PBEsol predicts that a (100)-oriented surface of Ni2TlS2 (nickel thallium sulfide) (I4/mmm, No. 139) (slab thickness = 5.6 Å) has an average nearest-neighbour interatomic distance of 2.307 Å, a slab thickness between the outermost nuclei of 3.974 Å and a minimum nearest-neighbour distance of 2.061 Å.
r2SCAN predicts that a (001)-oriented surface of CaBi2 intermetallic (Cmcm, No. 63) (slab thickness = 11.3 Å) has an average nearest-neighbour interatomic distance of 3.203 Å, a slab thickness between the outermost nuclei of 9.317 Å and a minimum nearest-neighbour distance of 2.986 Å.
PBEsol gives a (11-20)-oriented surface of ordered Mg0.25Zn0.75O (P3m1, No. 156) (slab thickness = 8.1 Å) an average nearest-neighbour interatomic distance of 1.920 Å, a slab thickness between the outermost nuclei of 6.551 Å and a minimum nearest-neighbour distance of 1.855 Å.
PBEsol predicts that a (10-10)-oriented surface of NiFe intermetallic (R-3m, No. 166) (slab thickness = 5.0 Å) has an average nearest-neighbour interatomic distance of 2.414 Å, a slab thickness between the outermost nuclei of 4.160 Å and a minimum nearest-neighbour distance of 2.394 Å.
PBEsol predicts that a (110)-oriented surface of VAu4 intermetallic (I4/m, No. 87) (slab thickness = 13.6 Å) has an average nearest-neighbour interatomic distance of 2.781 Å, a slab thickness between the outermost nuclei of 12.53 Å and a minimum nearest-neighbour distance of 2.716 Å.
PBE gives a (100)-oriented surface of ordered Sc0.8In0.2N (I4/m, No. 87) (slab thickness = 10.8 Å) an average nearest-neighbour interatomic distance of 2.159 Å, a slab thickness between the outermost nuclei of 9.947 Å and a minimum nearest-neighbour distance of 2.015 Å.
LDA gives a (11-20)-oriented surface of LaY intermetallic (P-6m2, No. 187) (slab thickness = 5.3 Å) an average nearest-neighbour interatomic distance of 3.335 Å, a slab thickness between the outermost nuclei of 3.594 Å and a minimum nearest-neighbour distance of 3.301 Å.
PBEsol gives a (11-20)-oriented surface of AuAg intermetallic (R-3m, No. 166) (slab thickness = 5.7 Å) an average nearest-neighbour interatomic distance of 2.750 Å, a slab thickness between the outermost nuclei of 4.219 Å and a minimum nearest-neighbour distance of 2.731 Å.
PBEsol predicts that a (100)-oriented surface of ordered Sc0.6Ga0.4N (C2/m, No. 12) (slab thickness = 4.5 Å) has an average nearest-neighbour interatomic distance of 1.961 Å, a slab thickness between the outermost nuclei of 3.309 Å and a minimum nearest-neighbour distance of 1.858 Å.
PBEsol predicts that the (010) surface of monoclinic HfO2 (P21/c) (10.3 Å film) has an average nearest-neighbour interatomic distance of 2.018 Å, a slab thickness between the outermost nuclei of 9.309 Å and a minimum nearest-neighbour distance of 1.904 Å.
PBEsol gives the (11-20) surface of MoOs (P-6m2) (5.5 Å film) an average nearest-neighbour interatomic distance of 2.561 Å, a slab thickness between the outermost nuclei of 3.921 Å and a minimum nearest-neighbour distance of 2.549 Å.
r²SCAN+D3(BJ) gives a sheet of TaWS4 (Pm) (1 layer) an average nearest-neighbour interatomic distance of 2.423 Å, a thickness excluding van der Waals radii of 3.120 Å, a lattice constant a of 3.260 Å and a b of 5.659 Å.
PBE gives a (100)-oriented surface of iron(II) chloride (P42/mnm, No. 136) (slab thickness = 5.9 Å) (remark: not the ground state) an average nearest-neighbour interatomic distance of 2.370 Å, a slab thickness between the outermost nuclei of 5.216 Å and a minimum nearest-neighbour distance of 2.370 Å.
PBEsol gives a (11-20)-oriented surface of ordered AlP0.6As0.4 (R3m, No. 160) (slab thickness = 3.9 Å) an average nearest-neighbour interatomic distance of 2.323 Å, a slab thickness between the outermost nuclei of 2.582 Å and a minimum nearest-neighbour distance of 2.295 Å.
PBE predicts that the (110) surface of RuNiGe2 (P4/mmm) (4.3 Å film) has an average nearest-neighbour interatomic distance of 2.531 Å, a slab thickness between the outermost nuclei of 2.345 Å and a minimum nearest-neighbour distance of 2.510 Å.
PBEsol gives a slab model of the (001) surface of ZrSb (zirconium antimonide) (roughly 8 Å in thickness, outermost Sb sites occupied by Ga) an average nearest-neighbour interatomic distance of 2.863 Å, a thickness excluding van der Waals radii of 6.069 Å and a shortest interatomic distance between a substituted site and the remainder of the film of 2.817 Å.